Simulation summary

lanthanum bismuth oxide (La$_3$BiO) (R-3m, rhombohedral), F$_\text{O}$ defect, 1 in 7; GGA-PBEsol; ΔE$_{sub}$: 1.0 eV
calcium silver germanide (CaAgGe$_2$) (P2$_1$/m, monoclinic), (010)-oriented surface, 6.4 Å film; r²SCAN; surface formation energy: 0.7 J m-2
scandium cobalt sulfide (Sc$_7$Co$_2$S$_2$) (Imm2, orthorhombic), (010)-oriented surface, 6.8 Å film; r2SCAN+rVV10; density of states within about 0.2 eV of the Fermi energy: 1.137 states/eV per atom
La2SeS3 (Imm2); HSE; mean S NN distance: 2.619 Å
thorium osmium silicide (ThOsSi$_3$) (I4mm, tetragonal); r2SCAN+rVV10 (remark: doubtful: it includes the strain energy of another functional's geometry); E$_{form}$: -0.7 eV atom⁻¹
Ti5Ru4Zn (P4/mmm); HISS; density of states within about 0.2 eV of the Fermi energy: 0.163 states/eV per atom
Zr-Ru-Rh-Ga compound ZrRuRhGa (F-43m, cubic); GGA-PBEsol; density of states within about 0.2 eV of the Fermi energy: 0.100 states/eV per atom; isotropic shear modulus μ (Hill approximation): 95.03 GPa; isotropic Young's modulus in the Voigt–Reuss–Hill (VRH) scheme: 247.8 GPa; C11: 333.5 GPa; C12: 148.9 GPa; C44: 96.90 GPa
Sr-Zn compound SrZn$_3$ (R-3m, rhombohedral); GGA-PBEsol; E$_{form}$: -0.2 eV atom⁻¹